First-principles data

With r2SCAN, we obtain for tetragonal NaYF<sub>4</sub> (P4/nbm, #125) an energy above competing phases of 17 meV/atom.

Calculations on orthorhombic KGe<sub>2</sub>N<sub>3</sub> (Cmc2<sub>1</sub>, #36) with r2SCAN (remark: without LO-TO splitting) yield a highest zone-center phonon of 987 cm⁻¹.

With r2SCAN+rVV10, we obtain for the (0001) surface of BaPtZn (P63/mmc) a surface energy of 0.92 J/m².

Calculations on SnSe with 10^18.85 sodium dopant atoms per cubic centimetre, synthesized at 700 °C with the anion share set to 1 with VASP (PBEsol) yield a log10 of the holes per cm³ of 20.49, an acceptor level of 0.00147 eV, a log10 of the compensating charge per cm³ of 15.69, a log10 of the solubility per cm³ of 20.87 and a supersaturation of -0.561 eV.

Calculations on a hydrogen interstitial in orthorhombic Ag<sub>2</sub>SeO<sub>4</sub> (Fddd, #70) with the study of a defect (r2SCAN, against HSE06's band edges) yield a defect's formation energy in mid-gap, under the growth that favours it of 0.93 eV.

Calculations on Si: the Si(001) surface with 1 Cl and 2 F added, and 1 Si removed, structure f8e49b with our DFT code (PBEsol) yield an energy from the start of 0.23 eV.

Calculations on TiN2 (I4/mcm) with PBE yield a density of 5.02 g/cm³, an energy above competing phases of 414 meV/atom, a cohesive energy of 6.01 eV/atom and a states at Fermi level of 0.15 per eV per atom.

With r2SCAN+rVV10, we obtain for tetragonal BaPtCd (P4/nmm, #129) a volume of 26.7 Å³ per atom.

Calculations on the Al primary knock-on atom in GaP strained by +1.7% with PBEsol with the dimer method yield a barrier against return of 0.498 eV.

With our DFT code (PBE), we obtain for Rh on Ir(111) at +1% strain and 150 °C a d-band centre of -1.98 eV, a lowest exchange energy with the second layer of 0.00 eV, a CO adsorption energy of -1.86 eV and a C-O stretch of atop CO of 2025 cm⁻¹.

With r2SCAN, with faces that PET-OMat relaxed and DFT didn't, we obtain for monoclinic LiRhF<sub>4</sub> (P2<sub>1</sub>/c, #14) a formation energy of a 5 nm particle, from slabs that a learned potential alone relaxed of -2.218 eV per atom.

Calculations on orthorhombic CsPbTeF<sub>7</sub> (Pmn2<sub>1</sub>, #31) with DD-r2SCANH with spin-orbit coupling yield a theoretical band gap of 7.23 eV.

With r2SCAN+rVV10, we obtain for the hexagonal Pt<sub>2</sub>B(10-13) surface (P6<sub>3</sub>/mmc, #194) a work function of 5.25 eV.

With r2SCAN, we obtain for the CaBe2Ge2-type LaPt<sub>2</sub>Ge<sub>2</sub>(103) surface a surface energy of 1.13 J/m².

Calculations on rhombohedral YAuTe<sub>2</sub> (R-3m, #166) with r2SCAN+rVV10 yield a density of 6.14 g/cm³, an energy above competing phases of 170 meV/atom and a cohesive energy of 4.17 eV/atom.

Calculations on BaScCu8 (R-3m) (no spin) with r2SCAN yield a formation energy of -0.03 eV per atom.

With r2SCAN+D4, we obtain for triclinic WS<sub>3</sub>Cl (P-1, #2) a volume of 20.9 Å³ per atom.

With effective-mass theory with HSE06 parameters and dopant level, we obtain for B-doped Si (7×10¹³ cm⁻³) under +0.42% strain (remark: the next with an even envelope) a splitting to the next level of 27.1 meV.

Calculations on tetragonal KLaHfO<sub>4</sub> (P-42<sub>1</sub>m, #113) with r2SCAN yield a volume of 15.8 Å³ per atom.

Calculations on orthorhombic YPtSb (Pnma, #62) with r2SCAN yield a magnetic moment of 0.00 μB per atom.

With our DFT code (PBEsol), we obtain for Ge: the Ge(001) surface with 3 P and 3 H added, structure ce653b an energy from the start of 0.15 eV.

With VASP (mBJ), we obtain for 1e15 cm⁻³ doped AlAs of thickness 0.6 µm a breakdown voltage of 32.5 V and a field at which holes ionise 10⁴ times per cm of 0.589 MV/cm.

Calculations on Al2O3: α-Al2O3 with 3 H added, in charge state +1, structure 36ef7f with our DFT code (PBEsol) yield an energy from the start of -1.14 eV.

With PBEsol, we obtain for AlSb on AlGa3Sb4 at +0% strain, cation first a size of the barrier's strain of 0.560 %.